B-V2O5 [C2/c]
functional: r²SCAN
formation energy: -2.46 eV per atom
measured: V2O5 (Pmmn): formation enthalpy = -1550.2 kJ/mol (298 K)

La4Cd2Zn2Sb3PO4 [#42]
functional: r²SCAN
remark: doubtful: it includes the strain energy of another functional's geometry
formation energy: -1.95 eV per atom